DFT results

We ran RPBE on the (100) surface of Ni2SrSi in Pmmn, No. 59 (remark: on (100), next to Ni, Si and Sr, at a higher saddle than the lowest, with the bond at 1.43 Å) and found that its RPBE transition-state energy for N2 dissociation is 1.49 eV.
When the (20-21) surface of GaTi6Si in P-6m2, No. 187 is calculated with RPBE (remark: on the Ti3Ga side of (20−21), next to Ti, at a higher saddle than the lowest, with the bond at 1.23 Å), the RPBE transition-state energy for N2 dissociation is -1.095 eV.